Calculated properties

Formula & Case & Functional & Remark & log K$_{eq}$ at 25 °C & ΔG°_rxn(25 °C) [kJ/mol] \\
\hline
conversion of [Sn(OH)$_{4}$(H$_{2}$O)$_{2}$] to [Sn(HO$_{2}$)(OH)$_{3}$(H$_{2}$O)$_{2}$] in water with uptake of H$_{2}$O$_{2}$ and release of H$_{2}$O & ligand, in any protonation state: peroxide & ωB97M-V/SMD//B3LYP-D4 with no outer waters & not checked against measurements, and ωB97M-V/SMD's mean absolute error on binding constants is 8.1 log units & -1.3 & 7.2 \\
the aqueous equilibrium [Ta(H3SiO4)(OH)4(H2O)] + H4SiO4 ⇌ [Ta(H3SiO4)2(OH)3(H2O)] + H2O & ligand, in any protonation state: silicate & ωB97M-V/SMD//B3LYP-D4 with 12 explicit outer waters & not checked against measurements, and ωB97M-V/SMD's mean absolute error on binding constants is 1.8 log units & -1.0 & 5.9 \\